With r²SCAN, we obtain for NbCoAl [Imma] a largest atomic moment of 1.48 μB, a magnetisation of 0.43 T, a size of the spin polarisation at Fermi level of 32 % and a lead of parallel spins over the best other order of 10 meV per magnetic atom.